compound  symmetry  system  theory  remark  result
the Al vacancy on fcc Al(111)  -  in a larger cell of 150 sites, ideal cut  PBEsol  the same calculation in r2SCAN missed its lab check on pure metals' adatoms  migration energy 0.51 eV
gas-phase dissociation SiF3(OiPr)⁻ → SiF2(OiPr)⁻ + F  -  -  ωB97M-V//ωB97X-D3(BJ)  not checked against measurements; the ion is at best metastable; a dipole-bound anion wouldn't show in this basis  reaction energy for dissociation at 0 K 4.15 eV
amorphous Ga-Zn oxide (Ga:Zn = 5:1)  -  O atom (bonded to 2 Ga and 1 Zn; 3.93 Å from the defect) at interstitial H (charge -1; as H on metal; nearest metals Ga at 1.7 Å, Ga at 2.0 Å, Ga at 2.2 Å, Ga at 2.7 Å and Ga at 2.9 Å)  r2SCAN  such values missed their lab check; a learned potential made the glass; usually not the lowest form at this charge  ¹⁷O quadrupolar coupling constant C_Q 4.79 MHz; quadrupolar asymmetry parameter η$_{Q}$ 0.33
ordered In$_{0.125}$Al$_{0.875}$N  Cm  As atom occupying a N lattice site, ordered alloy, substitution at a 2a site surrounded by 4 aluminum atoms on average 1.94 Å away, with arsenic and nitrogen chemical potentials of -0.78 and -0.2 eV referenced to the pure elements  r2SCAN with HSE06 band edges  not checked against measurements  E$_{form}$ at the VBM (q = +2) 2.79 eV; E$_{form}$ at the VBM (q = +1) 3.36 eV; E$_{form}$ at the VBM (q = 0) 4.62 eV; E$_{form}$ (E$_{F}$ at midgap) 4.62 eV
reaction AlH(N(CH3)2)2* → Al(N(CH3)2)2* + H* on Al-terminated RuAl(100)  -  -  RPBE//rev-vdW-DF2  -  activation energy from the adsorbed reactant 1.15 eV; E$_{a}$,app (from the gas-phase reactant) -0.80 eV
slab model of the monoclinic HfO$_{2}$ (100) surface (P21/c, free-standing, 3 cation layers)  -  before adsorption  r2SCAN+rVV10  not checked against measurements; it may have no barrier to the lower form; only metastable  surface energy (mean of both faces) 2.5 J/m^2; ΔE vs. bulk monoclinic (P21/c) 1442.7 meV per cation; energy relative to the most stable structure found for this film 365 meV per cation; abs(E$_{vac}$(top face) − E$_{vac}$(bottom face)) 1.14 eV
InGaZnO$_{4}$ (R3m) containing 3.1×10²¹ cm⁻³ of La_Zn defects (25% of Zn sites)  -  crystal with Ga and Zn in separate layers, periodic array of neutral dopants, at the undoped r2SCAN lattice, site symmetry 3m  r2SCAN  not checked against measurements  mean nearest-neighbour distance of lanthanum 2.230 Å; shortest La nearest-neighbor distance 2.198 Å; longest first-neighbour distance around the lanthanum atom 2.240 Å; La displacement from the substitutional site 0.10 Å; average first-nearest-neighbor (1NN) distance at the host site prior to substitution 1.987 Å
trilayer WS$_{2}$–MoS$_{2}$–WS$_{2}$ stacked AbA–BcB–CbC from the bottom up  -  stacking listed bottom to top, anions in uppercase, layers strained to a common in-plane lattice constant  r2SCAN+rVV10  not checked against measurements  interlayer distance between the facing atomic planes of layers 1 and 2 from the bottom 3.112 Å; interlayer distance between the facing atomic planes of layers 2 and 3 from the bottom 3.128 Å
the reaction H2* → 2 H* on Rh(111)  -  -  harmonic transition-state theory on RPBE//rev-vdW-DF2  it probably has a faster way to split  log10 of the reverse rate constant in s⁻¹ at 300 °C, per site at unit coverages 9.3; log10 of the reactive sticking coefficient at 300 °C -0.1
clean (110) facet of Mo  -  reaction [C2H5O]* + Mo(cht)(CO)3 → [C2H5O]Mo(cht)(CO)2* + CO (Mo(cht)(CO)3 = tricarbonyl(cycloheptatriene)molybdenum) at a full inhibitor layer of ethanol (bound by EtOH → C2H5O* + ½ H2; 5.9 per nm²), less one molecule per cell,, surface cell area 1.54 nm², p = 10 Pa  transition-state theory on rev-vdW-DF2//r2SCAN+rVV10  not checked against measurements; from a constrained structure, not a true saddle; the reference layer relaxed to a lower form; the top may be a constrained point on the way into the layer; with estimated vibrations  log k (base 10, k in s⁻¹) for the surface reaction from the adsorbed state at 250 °C -3.8
CoCl$_{2}$(10$\bar{1}$4) surface  -  top Co atom (originally bonded to 5 Cl) carrying 2 THF, 1.49 nm² supercell  r2SCAN+rVV10  -  Bader charge of the Co atom 1.30 e; sum of the Bader charges of the ligands 0.10 e; outward shift of the Co atom 0.86 Å; minimum bond length of the Co atom to the surface 2.37 Å; CN of Co to the surface (remaining bonds, excluding ligands) 3
hydroxylated monoclinic ZrO$_{2}$($\bar{1}$11) with 4.5 bridging OH nm⁻²  -  Mo(C6H6)2 adsorbed, surface cell area 1.33 nm²  transition-state theory on rev-vdW-DF2//r2SCAN+rVV10  not checked against measurements; a structure isn't fully relaxed  Arrhenius E$_{a}$ for molecular desorption at 250 °C 0.62 eV; log10 k$_{des}$ (k$_{des}$ in s⁻¹) for desorption of the intact molecule at 150 °C 9.0; log10 k$_{des}$ (k$_{des}$ in s⁻¹) for desorption of the intact molecule at 250 °C 10.4; log10 k$_{des}$ (k$_{des}$ in s⁻¹) for desorption of the intact molecule at 350 °C 11.4; log10 k$_{des}$ (k$_{des}$ in s⁻¹) for desorption of the intact molecule at 450 °C 12.0
alpha-aluminum(III) oxide  R$\bar{3}$c  P atom occupying an Al lattice site, charge -3, spin 1/2, about C1 symmetry, nucleus: O with 3 Al at 1.78 to 1.92 Å and 1 P at 1.94 Å, 1.94 Å from the atom with the most spin  DD-PBE0 on HSE06 geometries  this charge is never the stable one  isotropic part of the ¹⁷O hyperfine tensor -27.3 MHz; axial component of the ¹⁷O hyperfine tensor, (A∥ − A$_{iso}$)/2 -8.57 MHz; electric quadrupole interaction constant eQV_zz/h of O-17 -1.69 MHz; spin density integrated over the atom's Voronoi cell 0.056 electrons
CoAl  Pm-3m  free-standing 0.2 nm thick (110) film, 1 atomic layer  RPBE on rescaled PBEsol geometries  not checked against measurements  formation energy per atom relative to the parent bulk crystal at 0 K 1.296 eV/atom; (E − E$_{bulk}$)/A at 0 K (A the nominal surface area) 1.78 J/m^2
FE HfO$_{2}$(111) (Pca2_1) between (111)-oriented rhodium plates with no voltage across them  -  single-domain film of 6 cation layers, sharp interfaces, fcc Rh electrodes strained to the film lattice, P relative to cubic fluorite  LDA on r2SCAN+rVV10 geometries  the same calculation in r2SCAN+rVV10 missed its lab check; includes any change in the interface's bonding  change in electron barrier height on polarisation reversal (pointing away from the electrode minus towards it) -0.08 eV
the reaction CH3CH(C)OH* → CH3CHC* + OH* on Co(0001)  -  -  rev-vdW-DF2  this method missed its lab check  activation energy from the adsorbed reactant 0.66 eV
Ru(hfac)(CO)* dissociation to Ru(CO)* + hfac* on the (0001) facet of ruthenium  -  hfac: hexafluoroacetylacetonate  rev-vdW-DF2  this method puts whole depositions too far uphill  reaction energy with each species adsorbed separately 0.11 eV
Si–N bond scission by aqueous HF/CH3COOH in the SiN_x model cluster Si(NHSiH$_{3}$)$_{2}$(OH)-NHSiH$_{3}$  -  associative route in 1 M pre-associated etchant with 3 extra explicit solvent waters  PBE0-D3(BJ)/SMD//B3LYP-D4  this method missed its lab check; ωB97M-V's Si-N barriers are far below those from measured etch rates  effective activation Gibbs energy at 25 °C (maximum rise above the lowest preceding minimum, reactants included) 42.1 kJ mol⁻¹; per-bond log10 TST rate (rate in s⁻¹) for 1 M preassociated etchant at T = 25 °C 5.4
gas-phase DEA reaction VOBr$_{3}$ + e⁻ → VBr$_{3}$⁻ + O  -  -  B2GP-PLYP-D3(BJ)//ωB97X-D3(BJ)  not checked against measurements  thermodynamic energy threshold E$_{thr}$ at 0 K 3.62 eV
Rh-for-Pd substitution in suspended single-layer penta-PdS$_{2}$  -  -  r2SCAN+rVV10  a lower bound, as the guest's own compounds aren't counted; not checked against measurements  E$_{f}$ (q = 0, S-rich, μ_Rh = μ(fcc Rh)) -0.13 eV; E$_{f}$ (q = 0, Pd-rich, μ_Rh = μ(fcc Rh)) 0.52 eV
B at the [1$\bar{1}$0]-tilt Σ11 (113) symmetric grain boundary in fcc Cu  -  solute coverage of 1.18 nm⁻²  r2SCAN  this method missed its lab check  minimum segregation energy over all sites, relative to the most stable bulk Cu site (negative if bound) -1.19 eV
Bi on S's site in free-standing monolayer 2H-MoS2  -  -  rev-vdW-DF2  a lower bound, as the guest's own compounds aren't counted; not checked against measurements  formation energy of the neutral defect (Mo-rich, Bi from solid Bi) 1.17 eV; formation energy of the neutral defect (S-rich, Bi from solid Bi) 2.51 eV
wurtzite GaN  P63mc  Al on Ga's site next to interstitial N, charge +1, spin 1, about Cs symmetry, nucleus: Ga with 4 N at 1.92 to 1.95 Å, 4.56 Å from the atom with the most spin, mean of 2 alike  HSE06  the isotropic part lacks core polarization  ⁶⁹Ga A-tensor eigenvalue of least magnitude 4.64 MHz; middle principal value of A(⁶⁹Ga) by magnitude 4.82 MHz; ⁶⁹Ga principal hyperfine coupling constant (largest in magnitude) 7.43 MHz
[SbCl$_{2}$(OH)$_{4}$]⁻ in aqueous solution  -  singlet state, octahedral geometry  B3LYP-D4/C-PCM with no outer waters  -  largest harmonic vibrational wave number ν̃ 3775 cm^-1